r2SCAN run on rhombohedral perovskite LAO, diffusion of interstitial C, path: the lowest for long-range travel within one plane, charge +4 (remark: not checked against measurements) finished: migration barrier = 2.03 eV
RPBE on r²SCAN+rVV10 geometries run on one Cu atom on free-standing pristine graphene (remark: not checked against measurements) finished: penetration barrier through the sheet from the landing site = 8.11 eV